Computed values

| Formula | Symmetry | Functional | Result |
|---|---|---|---|
| Zr5Cd3 | P4/mmm, no. 123 | DFT (r2SCAN) | mean Bader basin volume (Zr) 20.0 Å³; mean Bader basin volume (Cd) 25.1 Å³ |
| YCrAl11 | C2/m, no. 12 | DFT (r2SCAN) | mean Bader basin volume (Y) 16.5 Å³; mean Bader basin volume (Cr) 17.8 Å³; mean Bader basin volume (Al) 16.7 Å³ |
| Tl3MnCl5 | I4/mcm, no. 140 | r²SCAN+U+rVV10 | mean Bader basin volume (Tl) 29.2 Å³; mean Bader basin volume (Mn) 13.3 Å³; mean Bader basin volume (Cl) 29.7 Å³ |
| Sc8CTe4Se3 | R-3m, no. 166 | DFT (r2SCAN) | mean Bader basin volume (Sc) 11.7 Å³; mean Bader basin volume (C) 21.3 Å³; mean Bader basin volume (Te) 36.5 Å³; mean Bader basin volume (Se) 29.4 Å³ |
| hexagonal perovskite Ba3NiIr2O9 | - | r²SCAN+U | mean Bader basin volume (Ba) 21.8 Å³; mean Bader basin volume (Ni) 8.5 Å³; mean Bader basin volume (Ir) 11.0 Å³; mean Bader basin volume (O) 12.1 Å³ |
| CuAgZnAl | P4mm, no. 99 | DFT (r2SCAN) | mean Bader basin volume (Cu) 15.8 Å³; mean Bader basin volume (Ag) 18.9 Å³; mean Bader basin volume (Zn) 12.8 Å³; mean Bader basin volume (Al) 9.3 Å³ |
| Sr3CrP3 | Cmce, no. 64 | r²SCAN+rVV10 | mean Bader basin volume (Sr) 20.4 Å³; mean Bader basin volume (Cr) 12.2 Å³; mean Bader basin volume (P) 37.2 Å³ |
| Hf | P63/mmc, no. 194 | DFT (r2SCAN) | mean Bader basin volume (Hf) 22.4 Å³ |
| ZrRhCu | Imm2, no. 44 | DFT (r2SCAN) | mean Bader basin volume (Zr) 13.1 Å³; mean Bader basin volume (Rh) 19.7 Å³; mean Bader basin volume (Cu) 14.5 Å³ |
| Ti4SnGeN2 | P-6m2 | DFT (r2SCAN) | mean Bader basin volume (Ti) 9.7 Å³; mean Bader basin volume (Sn) 24.5 Å³; mean Bader basin volume (Ge) 21.2 Å³; mean Bader basin volume (N) 11.8 Å³ |
| Sr2Ca3Bi4 | P21/c, no. 14 | r²SCAN+rVV10 | mean Bader basin volume (Sr) 22.0 Å³; mean Bader basin volume (Ca) 15.9 Å³; mean Bader basin volume (Bi) 52.6 Å³ |
| CaLaZn3 | Cmcm, no. 63 | DFT (r2SCAN) | mean Bader basin volume (Ca) 16.7 Å³; mean Bader basin volume (La) 24.2 Å³; mean Bader basin volume (Zn) 26.7 Å³ |